First-principles data

Al replacing Si (Al_{Si}) in ordered Si0.75Ge0.25O2 in R-3 (1/6 substitution) was studied in PBEsol, where its substitution energy equals 0.46 eV.
Bi replacing Zr (Bi_{Zr}) in ZrGe2SiO8 in C2/m (1/4 substitution) was studied in r²SCAN, where its substitution energy equals 8.96 eV.
Within PBE+rVV10L, Sb replacing Te (Sb_{Te}) (site 3 of 4) in monoclinic MoTe2 (1/16 substitution) (remark: doubtful: it includes the strain energy of another functional's geometry) is found to have a substitution energy of 0.66 eV.
Br replacing Te (Br_{Te}) (next to 3 Ta) in TaMoSe2Te2 in P3m1 (1/8 substitution) was studied in rev-vdW-DF2, where its substitution energy equals -1.35 eV.
Within r²SCAN, O replacing N (O_{N}) in In2NAs in P3m1 (1/9 substitution) (remark: doubtful: it includes the strain energy of another functional's geometry) is found to have a substitution energy of -2.44 eV.
Within PBEsol, N substituting for O (next to 2 Ti) in Ba2TiTaO6 in Cmmm (1 in 18) is found to have a substitution energy of 3.11 eV.
Within PBE, Ga substituting for Cd in α-CdSO4 in Pmn21 (1 in 4) is found to have a substitution energy of 1.18 eV.
Ga replacing Si (Ga_{Si}) (next to 1 Ge, 4 Si, 3 V and 2 W) in VW3Ge2Si6 in C2/m (1/18 substitution) was studied in PBE (remark: doubtful: it includes the strain energy of another functional's geometry), where its substitution energy equals 0.51 eV.
Within r2SCAN+rVV10, Pd substituting for Rh in CaRh2 in Fd-3m (1 in 16) is found to have a substitution energy of -0.44 eV.
Within PBE+D3(BJ), As replacing Te (As_{Te}) (site 2 of 2) in Mo2SSe2Te in P3m1 (1/6 substitution) is found to have a substitution energy of 0.34 eV.
Within vdW-DF-C09, Sr substituting for Li in LiZnSb in Pmmn (under +0.5% of biaxial strain in the (100) plane, 1 in 8) (remark: doubtful: it includes the strain energy of another functional's geometry) is found to have a substitution energy of -0.62 eV.
Within PBEsol, As replacing Si (As_{Si}) (site 5 of 11) in PbSi11 in P3m1 (1/44 substitution) is found to have a substitution energy of 0.41 eV.
Pb replacing Ge (Pb_{Ge}) in IrPdGe in P4/nmm (1/8 substitution) was studied in PET-OMat-S (machine-learned potential), where its substitution energy equals 1.62 eV.
Within r²SCAN, Sn replacing As (Sn_{As}) in Al4P2AsSb in Pm (1/4 substitution) is found to have a substitution energy of 2.43 eV.
Bi replacing Mg (Bi_{Mg}) in KMgAs in Pmmn (at a (100) biaxial strain of -3% (ordered structure's axes), site fraction 1/8) was studied in PBE, where its substitution energy equals 2.92 eV.
Zn substituting for Li (11-fold site) in Li2Si in R-3m (1 in 16) was studied in PET-MAD-S 1.6 (machine-learned potential), where its substitution energy equals 0.46 eV.